Calculated properties

formula & symmetry & case & theory & remark & result \\
\hline
Cu3Zn2Sb & P-3m1 & - & HSE06 & - & density of states N(E) averaged over approximately EF ± 0.2 eV 0.241 states/eV per atom; elastic modulus C11 144.7 GPa; elastic modulus C12 71.75 GPa; elastic modulus C13 63.97 GPa; elastic modulus C33 110.2 GPa; elastic modulus C44 -4.56 GPa \\
BaCuAs2 & R-3m & - & PBEsol & - & density of states N(E) averaged over approximately EF ± 0.2 eV 0.574 states/eV per atom; unscreened plasma energy averaged over polarisation directions 4.922 eV; ħω_p,ab 5.531 eV; c-axis Drude plasma frequency 3.393 eV; ⟨ρλ⟩ (orientational average) 13.11 10⁻¹⁶ Ω m²; (ρλ)_ab 10.79 10⁻¹⁶ Ω m² \\
SrGeP & P4/nmm & - & r2SCAN & - & volume per atom 26 Å3/atom \\
Mg4Cu3In & P4/mmm & - & LDA & doubtful: it includes the strain energy of another functional's geometry & E_f 0.0 eV per atom \\
Ge2Sn4Se5Te & P3m1 & -0.5% biaxial strain in the (11-20) plane & PBEsol & - & volume per atom 25 Å3/atom \\
NbAlCo4 & F-43m & - & r2SCAN & - & volume per atom 12 Å3/atom \\
ilmenite-type calcium metastannate & - & +1% biaxial strain in the (0001) plane & r2SCAN & without LO-TO splitting & highest optical phonon frequency at Γ 613 cm^-1 \\
Mg2PbGeAs4 & I-4 & - & HSE06 & - & E_f -0.3 eV per atom \\
CdHg5Te6 & P3m1 & -0.8% uniaxial strain along [0001] & PBEsol & without LO-TO splitting & highest optical phonon frequency at Γ 149 cm^-1 \\
Zr4TiZn & P4/mmm & - & PBEsol & - & lowest ω_opt(Γ) (< 0 if imaginary) 60.51 cm^-1 \\
α-elemental nitrogen & Pa-3 & at 2 GPa & vdW-DF3-opt1 & doubtful: the result may have an error that comes from the set-up or the analysis & lowest ω_opt(Γ) (< 0 if imaginary) 24.36 cm^-1 \\
Sr3Bi2Se4Te2 & R-3m & - & rVV10 & - & volume per atom 33 Å3/atom \\
ordered In0.2Al0.8P & R3m & - & HSEsol & - & calculated band gap 1.7 eV \\
Y2ZnGa3Al4 & P-4m2 & - & r2SCAN & - & D_calc 4.933 g cm⁻³; average nearest-neighbor distance 2.640 angstrom; a-axis lattice constant 4.160 angstrom; c 10.90 angstrom; mean bond length between the Y site and its 16 nearest neighbours 3.306 angstrom \\
La2CrNiO6 & R-3 & - & PBEsol+DMFT & - & largest lasting magnetic moment of any d shell in the paramagnetic regime 1.954 μB; instantaneous d-shell moment (maximum over sites) 2.278 μB \\
Mn2Co3In & Cmmm & - & r2SCAN & - & lowest ω_opt(Γ) (< 0 if imaginary) 79.55 cm^-1 \\